β-Si3N4 [P6_3/m], +1.5% (0001) biaxial strain, out-of-plane dimension fixed | HSE06@PBE | calculated band-gap energy: 5.78 eV [experiment: unstrained Si3N4 (amorphous): band gap = 5.0 eV (298 K)]